compound, case, functional, remark, "IIR per cell (in-plane, x + y) [km/mol]"
alpha-cristobalite SiO2 (101) surface carrying 4.9 × 10¹⁴ single silanols/cm², "band of the antisymmetric deformation of CH3 bonded to C (2 modes per cell) at the reacting site after the step Hf-O-H* + ZnEt2 → Hf-O-ZnEt* + C2H6 (earlier: HfCl4 binds at O-H and loses Cl as HCl, then H2O replaces the grafted group's Cl with OH, releasing HCl (three times)), 1.6 nm² supercell", DFT-PBEsol, "not checked against measurements; another conformer than in r2SCAN+rVV10; the product may have lower forms; rough, from few k-points", 7.8